[r2SCAN+SOC] Cu3GaMg2 in P63/mmc, Hg(Ga) center, 1/6 substitution (remark: doubtful: it includes the strain energy of another functional's geometry): ΔE_sub = 0.76 eV
[SevenNet-l3i5 (machine-learned potential)] ScZn2 in P63/mmc, In substituting for Zn (6-fold site), 1 in 24: ΔE_sub = -0.03 eV
[SevenNet-0 (machine-learned potential)] thortveitite (scandium disilicate), Lu(Sc) center, 1/6 substitution: ΔE_sub = -0.60 eV
[SG4] AuRh3Y2 in R-3m, In(Au) center, 1/4 substitution (remark: doubtful: it includes the strain energy of another functional's geometry): ΔE_sub = 0.14 eV
[r2SCAN] BaRu4Sb12 in Im-3, Os(Ru) center, 1/8 substitution: ΔE_sub = 0.67 eV
[r2SCAN] argutite (germanium dioxide), Co(Ge) center, 1/8 substitution (remark: doubtful): ΔE_sub = 2.45 eV
[PET-OMat-S (machine-learned potential)] Hf3N8Sc5 in R-3m, P(N) center (next to 3 Hf and 3 Sc), 1/16 substitution: ΔE_sub = 3.46 eV
[r2SCAN+SOC] tantalum nitride (TaN) in P-62m, Ca(Ta) center (3-fold site), 1/18 substitution (remark: doubtful: it includes the strain energy of another functional's geometry): ΔE_sub = 2.03 eV
[PET-MAD-S 1.6 (machine-learned potential)] MgTi2Nb in P4/mmm, Zr substituting for Ti, 1 in 16 (remark: doubtful: it relaxed to a cell whose proportions differ from the given one's by over 8%): ΔE_sub = 0.01 eV
[PBEsol] Pd12ScZr3 in P4/mmm, Co(Pd) center (site 4 of 5), 1/24 substitution: ΔE_sub = 1.50 eV
[N12] Ag4Zn in C2/m, Li(Ag) center (next to 8 Ag and 4 Zn), 1/28 substitution (remark: doubtful: it includes the strain energy of another functional's geometry): ΔE_sub = -0.30 eV
[LDA] WMo3S2Se6 in Pmm2, Fe substituting for Mo (site 2 of 3), 1 in 6 (remark: doubtful: it includes the strain energy of another functional's geometry): ΔE_sub = 2.61 eV
[vdW-DF3-opt1] CuGaLa in P31m, Pt(Cu) center (next to 3 Ga and 6 La), 1/18 substitution (remark: doubtful: it includes the strain energy of another functional's geometry): ΔE_sub = -1.90 eV
[PET-OMat-S (machine-learned potential)] As7BGa5In in R3m, Sn(In) center, 1/4 substitution: ΔE_sub = 0.20 eV
[PET-OMAD-S (machine-learned potential)] La2Pt3Zn2 in P21/m, Ga(Zn) center, 1/8 substitution: ΔE_sub = -0.49 eV
[BEEF-vdW] Br5Cs3Li2 in Cm, Se(Br) center (3-fold site), 1/15 substitution (remark: doubtful: it includes the strain energy of another functional's geometry): ΔE_sub = 2.70 eV